Calculated properties

crystal & case & theory & remark & decimal log of the ratio of uptake rates on TiSi2(001) and on SiO2 at 250 °C & decimal log of the ratio of uptake rates on TiSi2(001) and on SiO2 at 400 °C & decimal log of the ratio of uptake rates on TiSi2(001) and on SiO2 at 550 °C \\
\hline
bare C54-TiSi2(001) versus amorphous SiO2 with 4.1 OH per nm² & initial uptake of MoCl5 after the inhibitor acetylacetone (enol) (100 Pa; a layer with a one-molecule gap in each cell wherever it stays), precursor at 10 Pa & transition-state theory on r2SCAN+rVV10 (no better than guessing on published processes) & this method missed its lab check on sticking probabilities; first steps on ideal surfaces, not a film's selectivity; one patch of a glass that a learned potential made; the slab has a lower form; this approach missed its lab check on selectivity; uptake on SiO2 may be too low; uptake on TiSi2(001) may be too high & 1.0 & 1.8 & 2.2 \\